Compound, System, Method, Remark, Result
clean Cu(111), "reaction [C2H5S]* + HfCl4 → Cl* + [C2H5S]HfCl3 at a full inhibitor layer of ethanethiol (bound by EtSH → C2H5S* + ½ H2; 6.1 per nm²), supercell area of 1.48 nm²", r2SCAN+rVV10, -, Hf–S distance between the reacting atoms in the transition state 2.73 angstrom; Hf–Cl distance between the reacting atoms in the transition state 3.09 angstrom; Cl–Cu distance between the reacting atoms in the transition state 2.90 angstrom
a-HfO2 with a surface OH coverage of 6.7 per nm², "reaction [C4H9S]* + HfCp2Me2 → Me* + [C4H9S]Hf(C5H5)2Me (HfCp2Me2 = bis(cyclopentadienyl)dimethylhafnium) at a full inhibitor layer of butanethiol (bound by BuSH + OH* → C4H9S* + H2O; 3.3 per nm²), less one molecule per cell,, supercell area of 1.19 nm²", r2SCAN+rVV10, an unconfirmed saddle; one patch of a glass that a learned potential made, shorter active Hf-S distance in the transition state 2.88 angstrom; longer forming-or-breaking Hf-S distance at the TS 2.97 angstrom; shorter active C-Hf distance in the transition state 2.51 angstrom; longer forming-or-breaking C-Hf distance at the TS 2.57 angstrom
"amorphous Si3N4 film surface with NH2 and NH site densities of 4.3 and 4.3 nm⁻², respectively", "reaction [C6H5S]* + HfCl4 → Cl* + [C6H5S]HfCl3 at a full inhibitor layer of benzenethiol (bound by PhSH + NH2* → C6H5S* + NH3; 3.4 per nm²), less one molecule per cell,, supercell area of 1.16 nm²", r2SCAN+rVV10, an unconfirmed saddle; one patch of a glass that a learned potential made; the slab has a lower form, Hf–S distance between the reacting atoms in the transition state 2.57 angstrom; Cl–Si distance between the reacting atoms in the transition state 2.76 angstrom; Hf–Cl distance between the reacting atoms in the transition state 2.61 angstrom; S–Si distance between the reacting atoms in the transition state 2.88 angstrom